We ran DD-r2SCAN on Ru_i in corundum (Al2O3) (net spin 0 μB at charge +2 and 1 μB at charge +1) (remark: the carrier changes its orbital on the way; from an extrapolated curve; such barriers missed their lab check, and real ones can be far lower) and found that its classical electron capture barrier at charge +2 from the configuration coordinate diagram is 0.54 eV.
When Mn_Si in beta-Si3N4 (P63/m, #176) (net spin 4 μB at charge -1 and 5 μB at charge -2) is calculated with HISS (remark: from an extrapolated curve; such barriers missed their lab check, and real ones can be far lower), the classical thermal barrier for hole capture from the 1D configuration-coordinate model, starting charge state -2 is 1.72 eV.
We ran DD-r2SCAN on Os_Ga in indium gallium zinc oxide (InGaZnO4) (P2/m, #10) (with its cations ordered, net spin 1 μB at charge +2 and 0 μB at charge +1) (remark: the spin is unsure; such barriers missed their lab check, and real ones can be far lower) and found that its classical electron capture barrier at charge +2 from the configuration coordinate diagram is 0.09 eV, its nonradiative electron capture barrier in the Marcus approximation, charge state +2 before capture is 0.09 eV and its Marcus barrier for hole capture in charge state +1 is 0.59 eV.
We ran DD-r2SCAN on a nearest-neighbor B_Ga–V_Ga pair in gallium nitride (GaN) (net spin 1 μB at charge -2 and 0 μB at charge -3) (remark: such barriers missed their lab check, and real ones can be far lower) and found that its classical electron capture barrier at charge -2 from the configuration coordinate diagram is 0.04 eV, its nonradiative electron capture barrier in the Marcus approximation, charge state -2 before capture is 0.05 eV and its Marcus barrier for hole capture in charge state -3 is 1.16 eV.
When Hg_Si in 4H-SiC (on the hexagonal site of Si, net spin 3 μB at charge +1 and 2 μB at charge 0) is calculated with r2SCAN meta-GGA (remark: such barriers missed their lab check, and real ones can be far lower), the classical thermal barrier for hole capture from the 1D configuration-coordinate model, starting charge state 0 is 0.00 eV and the Marcus barrier for hole capture in charge state 0 is 0.00 eV.
When Cu on Ga's site in beta-Ga2O3 (C2/m) (on the Ga site with 6 O neighbours at a mean 2.00 Å, net spin 3 μB at charge +1 and 2 μB at charge 0) is calculated with DD-r2SCAN (remark: the carrier changes its orbital on the way; the host also self-traps holes; from an extrapolated curve; such barriers missed their lab check, and real ones can be far lower), the classical thermal barrier for hole capture from the 1D configuration-coordinate model, starting charge state 0 is 0.00 eV.
When Ge on Si's site next to a vacancy of Si in diamond cubic Si (Fd-3m) (net spin 1 μB at charge +1 and 0 μB at charge 0) is calculated with HISS (remark: the spin is unsure; a lower electronic state was found; the carrier changes its orbital on the way; from an extrapolated curve; such barriers missed their lab check, and real ones can be far lower), the classical electron capture barrier at charge +1 from the configuration coordinate diagram is 0.04 eV, the nonradiative electron capture barrier in the Marcus approximation, charge state +1 before capture is 0.03 eV, the classical thermal barrier for hole capture from the 1D configuration-coordinate model, starting charge state 0 is 0.00 eV and the Marcus barrier for hole capture in charge state 0 is 0.00 eV.
When Te on O's site in monoclinic ZrO2 (P21/c) (on the O site with 4 Zr neighbours at a mean 2.21 Å, net spin 0 μB at charge +6 and 1 μB at charge +5) is calculated with DD-r2SCAN (remark: it has rearranged away from the named sites; one charge is never the lowest (negative U); an unsure charge correction; one vibration describes it poorly; the host also self-traps holes; such barriers missed their lab check, and real ones can be far lower), the classical thermal barrier for hole capture from the 1D configuration-coordinate model, starting charge state +5 is 0.00 eV and the Marcus barrier for hole capture in charge state +5 is 0.01 eV.